DFT results

[HSE06 on r2SCAN+rVV10 geometries] centrosymmetric orthorhombic HfO2 (Pbcn), lattice-matched to the polar phase's (111) plane under +2% biaxial strain, in its own preferred orientation by energy (remark: not checked against measurements): theoretical band gap = 6.5 eV
[PBEsol on rescaled r2SCAN geometries] hexagonal Ti2AlC (space group #194): formation energy = -0.8 eV per atom
[transition-state theory on r2SCAN+rVV10] bare tungsten(110), reaction HfCl4 → HfCl3* + Cl* at a full inhibitor layer of benzotriazole (bound by benzotriazole → C6H5N3*; 2.0 per nm²), less one molecule per cell,, surface cell area 1.48 nm², p = 10 Pa (remark: not checked against measurements; the product can fall back, so it assumes a further step that takes 1 s; with estimated vibrations): log10 of the net rate per site in s⁻¹, ignoring competing reactions (150 °C) = -4.8, log10 of the net rate per site in s⁻¹, ignoring competing reactions (250 °C) = -3.8, log10 of the net rate per site in s⁻¹, ignoring competing reactions (350 °C) = -3.1
[PBEsol ΔSCF on r2SCAN+rVV10 geometries] Cl-terminated Si(100)-(2×1) (one Cl per dimer atom), surface Si atom (bonded to Cl and 2 Si, and to F of the adsorbate; 2.0 Å below the adsorbate-free surface's top heavy atom; one of 2 alike) beside reacted XeF2 (split into Xe (with no bond to the surface) and 2 × F (on Si)), θ = 0.85 nm⁻² (remark: its lab check passed, but had no case like this; other products may be lower): core-level Si 2p3/2 binding energy (from the vacuum level of the adsorbate-free surface, calibrated to one measured line) = 106.81 eV, core-level Si 2p3/2 binding-energy shift (relative to the substrate's own line) = 1.80 eV